- BiInSn2Te4 [I-4m2, no. 119]: r²SCAN+rVV10 unscreened free-electron (Drude) plasma energy 2.55 eV, minimum principal-axis bare plasma energy ħω_p,min 2.20 eV, lowest plasmon frequency 14.58 eV, −Re(ε)/Im(ε) at a wavelength of 633 nm 0.38, solar absorptance of an opaque sample 31 %, visible light transmittance of a 10 nm film 14 %
- Ca2Pd4Bi3 [Cmce, no. 64]: r²SCAN unscreened free-electron (Drude) plasma energy 3.24 eV, minimum principal-axis bare plasma energy ħω_p,min 3.18 eV, lowest plasmon frequency 11.63 eV, −Re(ε)/Im(ε) at a wavelength of 633 nm 0.29, solar absorptance of an opaque sample 42 %, visible light transmittance of a 10 nm film 34 %
- NiPd2Se4 [C2/m]: r²SCAN unscreened free-electron (Drude) plasma energy 3.95 eV, minimum principal-axis bare plasma energy ħω_p,min 3.40 eV, lowest plasmon frequency 19.98 eV, −Re(ε)/Im(ε) at a wavelength of 633 nm 0.80, solar absorptance of an opaque sample 30 %, visible light transmittance of a 10 nm film 31 %
- Mg4Ag15Al [P4/mmm, no. 123]: r²SCAN unscreened free-electron (Drude) plasma energy 7.92 eV, minimum principal-axis bare plasma energy ħω_p,min 7.80 eV, lowest plasmon frequency 7.32 eV, −Re(ε)/Im(ε) at a wavelength of 633 nm 8.7, solar absorptance of an opaque sample 14 %, visible light transmittance of a 10 nm film 58 %